| Formula | Symmetry | Case | Functional | Remark | Result |
|---|---|---|---|---|---|
| monoclinic C7H5IO2 | P21 | - | r²SCAN+D3(BJ) | - | b lattice parameter 5.865 Å; c lattice constant 14.70 Å; crystallographic density Dx 2.344 g/cm^3; average nearest-neighbor distance ⟨dNN⟩ 1.199 Å; β (conventional cell) 91.91 °; largest H–ligand distance in the first coordination shell 1.086 Å |
| Li2RhGa | F-43m | -1.2% biaxial strain in the (001) plane | MACE-MPA-0 (machine-learned potential) | without LO-TO splitting | maximum zone-center phonon frequency (no LO-TO splitting) 421 cm⁻¹ |